Simulation summary

CuGeNO (Pmc21) / r2SCAN (remark: doubtful: two programs disagree under PBEsol) / heat of formation -0.66 eV atom⁻¹
NiSrGe2 (R-3m, No. 166) / PBEsol / heat of formation -0.56 eV atom⁻¹
BiSbSeTe2 (Cm, No. 8) / r2SCAN+D4 (remark: doubtful: it includes the strain energy of another functional's geometry) / heat of formation -0.27 eV atom⁻¹
CrFeYSi2 (I-4m2, No. 119) / PET-OMat-S (machine-learned potential) / heat of formation -0.56 eV atom⁻¹